formula & system & theory & internuclear separation R(Ni–H) [Å] & internuclear separation R(Ni–F) [Å] & θ(F–Ni–H) [degrees] \\
\hline
gaseous NiHF⁺ & doublet, rearranged, cation of: fluorohydridonickel & ωB97X-D3(BJ) & 2.781 & 2.039 & 14 \\